Calculated properties

Task: estimate the DFT-LDA result for trigonal ZrTiSnS6 (space group P3m1, trigonal).
Answer: calculated smallest direct gap 0.501 eV